Calculated properties

[r²SCAN] indium zinc oxide (amorphous, 1 In per 1 Zn), O atom (bonded to 4 In; 2.57 Å from the defect) at an O vacancy holding two H (charge 0; as two H on metals; the missing O was bonded to 4 In; nearest metals In at 2.1 Å, In at 2.1 Å, In at 2.3 Å, In at 2.5 Å and In at 3.5 Å) (remark: such values missed their lab check; a learned potential made the glass; includes a lasting rearrangement of the glass): C_Q(¹⁷O) = 1.46 MHz, EFG asymmetry parameter η = 0.42
[r2SCAN ΔSCF on r2SCAN+rVV10 geometries] pristine W(110), Cl atom (bonded to 3 W of the surface) of reacted ClF3 (split into Cl (on W) and 3 × F (on W)), surface concentration Γ = 0.88 nm⁻² (remark: its lab check passed, but had no case like this; other products may be lower): Fermi-referenced Cl 2p3/2 XPS binding energy calibrated to a single measured peak = 199.64 eV